{"compound": "(11-20) rhombohedral Co4Rh3 surface", "space_group": "R-3m", "system": "d_slab = 5.2 Å", "method": "DFT (PBEsol)", "electron work function [eV]": 4.61}
{"compound": "Hf2RuGe2", "space_group": "P4/mbm", "system": "neutral Hf vacancy, 30-atom cell", "method": "DFT (r2SCAN)", "DOS within ~0.4 eV of E_F [states/eV per atom]": 0.451}
{"compound": "(11-20) rhombohedral BiInTe2 surface", "space_group": "R3m", "system": "d_slab = 11.0 Å", "method": "DFT (PBEsol)", "ionization potential [eV]": 4.24}
{"compound": "tetragonal C2CaCoFe", "space_group": "I-4m2", "method": "MS1", "remark": "doubtful: it includes the strain energy of another functional's geometry", "E_form [eV atom⁻¹]": 0.04}
{"compound": "tetragonal Nb2Si2Ta", "space_group": "P4/mbm", "method": "PET-OMAD-S (machine-learned potential)", "single-crystal elastic constant C44 [GPa]": 111.0, "VRH Poisson's ratio": 0.268, "polycrystalline longitudinal elastic wave velocity v_l [km s⁻¹]": 5.922, "S-wave velocity of the polycrystalline material [km s⁻¹]": 3.332, "Debye temperature from elastic constants [K]": 442.4}
{"compound": "cubic NZn3Zr3", "space_group": "Fd-3m", "system": "Ta incorporated on the Zr sublattice, 1 of 12 replaced", "method": "DFT (PBEsol)", "substitutional energy [eV]": 0.80}
{"compound": "orthorhombic Br4FeLi2", "space_group": "Cmmm", "system": "Cr incorporated on the Fe sublattice, 1 of 4 replaced", "method": "DFT (PBEsol)", "substitutional energy [eV]": -0.59}
{"compound": "TiPtSe4", "system": "Ta substituting for Ti in a sheet, 1 in 6", "method": "DFT (r2SCAN)", "calculated largest gap near E_F [eV]": 0.812, "calculated E_gap (HOMO-LUMO) [eV]": 0.000}
{"compound": "chalcopyrite CdGeAs2", "space_group": "I-42d", "system": "Mg substituting for Ge, 25% Mg", "method": "r²SCAN-L", "calculated E_gap (HOMO-LUMO) [eV]": 0.000}
{"compound": "(101) tetragonal Si4TaW surface", "space_group": "P4/mmm", "system": "d_slab = 12.0 Å", "method": "hybrid DFT (HSE06)", "DOS within ~0.2 eV of E_F [states/eV per atom]": 0.325}
{"compound": "triclinic C2Ge5Si5Sn2", "space_group": "P1", "system": "neutral vacant C site (next to 3 Si and 1 Sn), simulation box of 28 atoms", "method": "DFT (PBEsol)", "DOS within ~0.4 eV of E_F [states/eV per atom]": 0.221}
{"compound": "GaAlNP", "space_group": "P-4m2", "system": "Sn substituting for Al, 1 in 8", "method": "DFT (PBEsol)", "substitutional energy [eV]": 1.97}
{"compound": "Y2HfN3", "space_group": "P-3m1", "system": "Sn substituting for Hf, 1 in 4", "method": "hybrid DFT (HSE06)", "substitutional energy [eV]": 6.06}
{"compound": "(101) tetragonal Si3VW4 surface", "space_group": "I4/mcm", "system": "d_slab = 4.3 Å", "method": "DFT (r2SCAN)", "average nearest-neighbor distance ⟨d_NN⟩ [Å]": 2.478, "geometric slab thickness excluding atomic radii [Å]": 2.921, "shortest nearest-neighbor distance [Å]": 2.397}
{"compound": "cubic Al2CTa3", "space_group": "P4132", "system": "Na incorporated on the Al sublattice, 1 of 8 replaced", "method": "mBEEF", "remark": "doubtful: the cell isn't fully relaxed", "substitutional energy [eV]": 3.31}
{"compound": "(11-20) rhombohedral AsCa2I surface", "space_group": "R-3m", "system": "d_slab = 6.5 Å", "method": "r²SCAN+rVV10", "ionization potential [eV]": 3.76}
{"compound": "monoclinic AlAs10GaIn8", "space_group": "Cm", "method": "MACE-MPA-0+D3(BJ) (machine-learned potential)", "E_form [eV atom⁻¹]": -0.21}
{"compound": "orthorhombic Fe5Ni3", "space_group": "Cmmm", "measured": "Fe0.625Ni0.375 (alloy): saturation moment per atom 1.914 μB (2 K, mean moment, mainly fcc)", "method": "DFT (r2SCAN)", "remark": "doubtful: it relaxed to a cell whose proportions differ from the given one's by over 8%", "magnetization M [Bohr magnetons per atom]": 2.02}
{"compound": "(010) orthorhombic BaCaSn surface", "space_group": "Pnma", "system": "d_slab = 7.9 Å", "method": "HISS", "calculated band gap [eV]": 0.39}
{"compound": "tetragonal AlCoFe4", "space_group": "P4/mmm", "method": "DFT (r2SCAN)", "magnetization M [Bohr magnetons per atom]": 2.02}
{"compound": "(11-20) rhombohedral Hg3MgS3Se surface", "space_group": "R3m", "system": "d_slab = 10.4 Å", "method": "hybrid DFT (HSE06)", "E_vac − E_CBM [eV]": 4.47}
{"compound": "orthorhombic magnesium selenite (MgSeO3)", "space_group": "Pnma", "system": "P incorporated on the O sublattice (site 2 of 2), 1 of 24 replaced", "method": "GW (G₀W₀@r²SCAN)", "remark": "doubtful", "calculated largest gap near E_F [eV]": 2.372}
{"compound": "Pt2NiSi4", "space_group": "R-3m", "system": "(11-20) surface, 9.4 Å film", "method": "DFT (PBEsol)", "specific surface energy [J/m2]": 1.48}
{"compound": "orthorhombic Mg5Y3", "space_group": "Cmmm", "method": "DFT (r2SCAN)", "DOS within ~0.4 eV of E_F [states/eV per atom]": 0.765}